Task: estimate the rev-vdW-DF2 result for the reaction AlCl2* → AlCl* + Cl* on Al/Co-terminated CoAl(110) precovered with 5.5 P per nm² (0.91 nm² cell) (remark: the saddle has no imaginary mode on a rigid slab; the surface itself rearranges).
Answer: transition-state Al–Cl bond length for the bond being broken 3.19 Å, net atomic Bader charges summed over the adsorbate in the transition state 0.31 e and E_ZPE(TS) − E_ZPE(IS) -0.01 eV